We ran ωB97M-V/SMD//B3LYP-D4 with no outer waters on [Ru(C2H8N2)(OH)(H2O)3]+ in water (octahedral, singlet, ligand bound by 2 amine N; ligand, in any protonation state: ethylenediamine) and found that its Ru–N(amine) Wiberg bond index is 0.43, its Ru–hydroxido Wiberg BO is 0.45 and its ruthenium–water Wiberg bond order (WBO) is 0.22.